DFT results

When Mg5N2TeBr2 (space group I4/mmm) is calculated with r2SCAN+rVV10, the average volume per atom is 19 A^3/atom.